Simulation summary

Compound	Space group	Functional	Remark	Formation energy referenced to the C2/m phases of WMoSi4 and WVSi4 [meV atom⁻¹]
W2VMoSi8	P-1	DFT (r2SCAN)	doubtful: it includes the strain energy of another functional's geometry	0.896